{"compound": "intermediate in the aqueous cleavage of the Nb-N bond of NbO(OH)2-NHNbO(OH)2 (a cluster model of the oxidised surface of a nitride of Nb) by HCl", "system": "3 further explicit waters, etchant at 1 mol/L, its parts already together, a path on which the metal first binds the new group; at this point: with the bond whole and a new group other than water on the metal", "method": "B3LYP-D4/C-PCM", "Nb-N distance (bond to the leaving group) [Å]": 2.280, "Nb-Cl distance (new bond) [Å]": 2.500, "angle between the new bond and the bond to the leaving group [degrees]": 81}
{"compound": "melt-quenched amorphous InGaZnO4 (quench rate 3 K/ps)", "system": "Zn atom (bonded to 3 O; to 4 O without the defect; 1.93 Å from the defect) at an O vacancy (charge 0; the missing O was bonded to 2 Ga and 2 Zn; nearest metals Ga at 1.5 Å, Zn at 1.8 Å, Zn at 1.9 Å, Ga at 2.4 Å and Zn at 3.5 Å)", "method": "HSE06 on r2SCAN geometries", "remark": "such values missed their lab check; a learned potential made the glass", "quadrupole coupling C_Q of ⁶⁷Zn [MHz]": 24.1}
{"compound": "hydroxylated wurtzite ZnO(0001) surface with 5.6 OH per nm² in bridge sites", "system": "Ga atom (in C4H10Ga; bonded to 2 C, and to 2 O of the surface) of the adsorbed product of the step O-H* + GaEt3 → O-GaEt2* + C2H6, 0.92 nm⁻² coverage", "method": "r2SCAN+rVV10", "remark": "the slab has an unscreened polarization field; the product may have lower forms", "shortest bond length Ga-C [Å]": 1.98, "longest bond length Ga-C [Å]": 1.99, "shortest bond length Ga-O (to the surface) [Å]": 1.89, "longest bond length Ga-O (to the surface) [Å]": 1.97, "height above the adsorbate-free surface's top heavy atom [Å]": 1.4}
{"compound": "dissociative electron attachment to gas-phase SiF(OH) producing SiF⁻ and OH", "method": "CCSD(T)//ωB97X-D3(BJ)", "remark": "not checked against measurements", "thermochemical threshold energy at 0 K [eV]": 4.68}
{"compound": "gas-phase reaction CoCp(C2H4)2 + NH3 → Co(NH2)(C2H4)2 + CpH", "method": "transition-state theory on ωB97M(2)//ωB97M-V", "remark": "not checked against measurements; far from the other functionals; the products need a change of spin; the barrier from the reactants' complex may be much higher", "log10 of the rate per molecule in s⁻¹ under 100 Pa of the co-reactant (200 °C)": -36.9, "log10 of the rate per molecule in s⁻¹ under 100 Pa of the co-reactant (300 °C)": -29.8, "log10 of the rate per molecule in s⁻¹ under 100 Pa of the co-reactant (400 °C)": -24.8}
{"compound": "cyclic CCCCHCHCH adsorbed on Al-terminated Al3Ti(110)", "method": "rev-vdW-DF2", "shortest bond from adsorbate C to surface Ti [Å]": 2.03, "shortest bond from adsorbate C to surface Al [Å]": 2.08, "longest C-C bond length within the adsorbate [Å]": 1.47, "C-H bond length within the adsorbate [Å]": 1.09}
{"compound": "polar orthorhombic HfO2 (space group 29) with cation-site Al at 12.5% and compensating O vacancies on 3.12% of the O sublattice", "system": "ε_biax = -2%, (111) film, one Hf28Al4O62 SQS, monodomain, axes: 1 long, 3 along P (P = 0 in fluorite)", "method": "DFT-PBEsol", "remark": "not checked against measurements; a more distorted form of the stress-free polar phase is lower", "piezoelectric constant d33,f of a clamped film (along its normal) [pm/V]": -8.62}
{"compound": "AlMe3 adsorbed on Ge(100)-(2×1), with one SH and one H on each dimer, and every SH on the same side of the row", "system": "coverage 0.78 per nm², reacted: split into AlC2H7S (with SH from the surface, unbound) and CH3 (on Ge), 1 Al-C bond opened", "method": "HSE06-D3//r2SCAN+rVV10", "remark": "not checked against measurements; counts from the monomer, though the vapour can be largely dimers; other products may be lower", "reactive adsorption energy from the gas (negative if exothermic) [eV]": -1.04}
{"compound": "gallium arsenide (GaAs)", "space_group": "F-43m", "system": "ordered substitutional alloy with C occupying 1/8 of the Ga sites, F-43m Ga7CAs8 cell, zero net charge, [111] tensile loading, transverse and shear stresses relaxed", "method": "DFT (r2SCAN)", "remark": "the structure may change to another form before the highest stress; run without spin, though a magnetic state lies lower at the highest stress", "true tensile stress (at 22.5% tensile strain) [GPa]": 9.86}
{"compound": "gas-phase reaction AsBr3 + NH3 → AsBr2(NH2) + HBr", "method": "ωB97M-V//PBE0-D3(BJ)", "remark": "not checked against measurements; the saddle lies below the separated products; the barrier from the reactants' complex may be much higher", "activation enthalpy at 298 K (one step, from separated reactants) [kJ/mol]": 38.6, "Gibbs energy of activation at 298 K and 1 bar (one step, from separated reactants) [kJ/mol]": 80, "Gibbs energy of activation at 500 K and 1 bar (one step, from separated reactants) [kJ/mol]": 110, "Gibbs energy of activation at 700 K and 1 bar (one step, from separated reactants) [kJ/mol]": 139}
{"compound": "a-InGaZnO (In:Ga:Zn = 1:3:2)", "system": "O atom (bonded to 3 In and 1 Zn; 3.78 Å from the defect) at interstitial H (charge -1; as H on metal; nearest metals Zn at 1.8 Å, In at 1.9 Å, Ga at 2.7 Å, In at 3.2 Å and Ga at 3.2 Å)", "method": "HSE06 on r2SCAN geometries", "remark": "such values missed their lab check; a learned potential made the glass; usually not the lowest form at this charge", "quadrupole coupling C_Q of ¹⁷O [MHz]": 2.67}
{"compound": "Cu_3 cluster on α-cristobalite SiO2(101) (2.4 OSiMe3/nm², 2.4 OH/nm²)", "system": "lowest-energy structure found, unreacted with the surface", "method": "rev-vdW-DF2", "remark": "the same calculation in r2SCAN+rVV10 missed its lab check; an atom lies within the surface; may include a change of the surface itself", "binding energy per atom against isolated adatoms (positive if bound) [eV]": 1.16, "energy to detach one atom as an isolated adatom [eV]": 1.07}
{"compound": "free-standing single layer of WSi2N4 with one Si atom missing", "method": "r2SCAN+rVV10+SOC", "remark": "a shallow level, mostly set by the cell's size; depends on the cell's size; such values missed their lab check", "transition level above valence band (0/-1) [eV]": 0.18, "transition level below conduction band (0/-1) [eV]": 2.05, "transition level relative to the vacuum level (0/-1) [eV]": -5.04}
{"compound": "the aqueous half-reaction [Co(C6H5O7)(H2O)3] + e⁻ ⇌ [Co(C6H5O7)(H2O)3]⁻", "system": "ligand, in any protonation state: citrate", "method": "r2SCAN-D4/SMD//B3LYP-D4 with no outer waters and a literature proton hydration energy", "remark": "the same calculation in ωB97M-V/SMD missed its lab check; the method's mean absolute error on like measurements is 0.26 V", "standard reduction potential vs SHE [V]": 0.47}
{"compound": "3C-SiC (F-43m) with Al on 3.12% of the C sites (1.5×10²¹ cm⁻³)", "system": "periodic array of neutral dopants, at the undoped r2SCAN lattice, no spin-orbit coupling", "method": "LAK on r2SCAN geometries", "remark": "not checked against measurements", "band velocity relative to the undoped band's (corrected for the array's band folding, valence band, at the level that one hole per dopant would reach)": 0.93, "spectral weight kept by the unfolded band (valence band, at the level that one hole per dopant would reach) [%]": 66, "share of the band on Al (valence band, at the level that one hole per dopant would reach) [%]": 0.7, "share of the band on the replaced atom before doping (valence band, at the level that one hole per dopant would reach) [%]": 2.3}
{"compound": "an isolated pair of neutral Li and Ag atoms", "system": "lowest electronic state found, relative to the separate atoms", "method": "scalar-relativistic MP2", "remark": "not checked against measurements", "interaction energy (0.1 Å apart) [eV]": 9486.3, "interaction energy (0.125 Å apart) [eV]": 6532.9, "interaction energy (0.15 Å apart) [eV]": 4738.6, "interaction energy (0.2 Å apart) [eV]": 2798.8, "interaction energy (0.25 Å apart) [eV]": 1813.3, "interaction energy (0.3 Å apart) [eV]": 1215.8}
{"compound": "O2* dissociation into 2 O* on the Al/Ni-terminated NiAl(110) surface", "method": "harmonic transition-state theory on optB88-vdW//rev-vdW-DF2", "remark": "the same calculation in rev-vdW-DF2 missed its lab check on barriers; it probably has a faster way to split; no saddle, as the path falls straight to the products; a reactant or product has no intact minimum", "log10 of the backward rate constant in s⁻¹ (300 °C, per site at unit coverages)": -27.2}
{"compound": "amorphous Ga-Zn oxide (Ga:Zn = 1:2)", "system": "Zn atom (bonded to 5 O; 3.98 Å from the defect) at an O vacancy holding one H (charge +1; as H on metal; the missing O was bonded to 4 Zn; nearest metals Zn at 1.8 Å, Zn at 2.0 Å, Zn at 2.5 Å, Zn at 3.0 Å and Ga at 3.0 Å)", "method": "HSE06 on r2SCAN geometries", "remark": "such values missed their lab check; a learned potential made the glass", "quadrupole coupling C_Q of ⁶⁷Zn [MHz]": 28.2}
{"compound": "amorphous Al2O3 with 7.2 OH/nm²", "system": "reaction OH* + imidazole → N2C3H3* + H2O, slab cell with a surface area of 1.11 nm²", "method": "r2SCAN+rVV10", "remark": "not checked against measurements; one patch of a glass that a learned potential made; other bonds change too; the slab has a lower form", "reaction energy (from the separated reactants to the adsorbed products) [eV]": -0.12, "reaction energy (from the separated reactants to the separated products) [eV]": 0.93, "desorption energy of the gaseous product [eV]": 1.05}
{"compound": "an O vacancy holding one H in amorphous In2O3", "system": "charge +1, with H bonded to In at 1.85 Å, In at 2.02 Å, and 2.58 Å from the nearest O", "method": "DFT (r2SCAN)", "remark": "a learned potential made the glass; this method's wavenumbers just missed their lab check", "highest harmonic wavenumber of H [cm-1]": 1575, "Bader charge of H [e]": -0.47}
{"compound": "H2O(a) → OH(a) + H(a) on the Ir(111) surface with a preadsorbed oxygen density of 5.8 atoms/nm²", "system": "lateral cell area: 1.03 nm²", "method": "rev-vdW-DF2", "remark": "this method missed its lab check on clean surfaces' barriers; any barrier to entering the layer is left out", "energy of the transition state relative to the gas-phase reactant [eV]": 0.28}
{"compound": "gas-phase dissociative ionization e⁻ + SiCpCl → SiCl + Cp⁺ + 2 e⁻", "method": "ωB97M-V//ωB97X-D3(BJ)", "remark": "not checked against measurements", "thermochemical threshold energy at 0 K [eV]": 11.55}
{"compound": "anatase TiO2", "space_group": "I41/amd", "system": "interstitial H, in its lowest form at each charge", "method": "hybrid DFT (HSE06)", "remark": "not checked against measurements", "relaxation volume (charge +1, Fermi level at the valence band top) [Å³]": 2.8, "relaxation volume (charge +1, Fermi level at the conduction band bottom) [Å³]": 2.6, "slope of the formation energy with tensile biaxial strain in the (001) plane (charge +1, Fermi level at the valence band top) [meV/%]": -29, "slope of the formation energy with tensile strain under uniaxial stress along [100] (charge +1, Fermi level at the valence band top, minimum over orientations) [meV/%]": -25, "slope of the formation energy with tensile strain under uniaxial stress along [100] (charge +1, Fermi level at the valence band top, maximum over orientations) [meV/%]": 2}
{"compound": "Li_i in Si-rich a-SiN:H with 13 at.% H", "system": "EF − E_VBM = Eg/2", "method": "r2SCAN+rVV10 on r2SCAN geometries", "remark": "not checked against measurements; the glass is a bond-switching model", "most stable charge state [e]": 1}